First-principles data

ωB97X-D3(BJ) predicts that the homogeneous gas-phase silylation step RhCl3 + SiH2Cl2 → Rh(SiHCl2)Cl2 + HCl (remark: a ground state's spin is unsure) has a Rh–Si internuclear separation for the new bond in the first-listed product of 2.22 Å, a Mayer's bond order for the new rhodium-silicon bond in the first-listed product of 1.04 and a Hirshfeld atomic charge of rhodium in product 1 of 0.35 e.